Simulation summary

According to r²SCAN shifted to the HSE06 gap, RuTl2NaF6 (space group #225) has a direct absorption coefficient at 589 nm of 0.00 per μm and an ideal solar cell efficiency η (thickness L = 0.5 μm, direct absorption) of 0.2 %.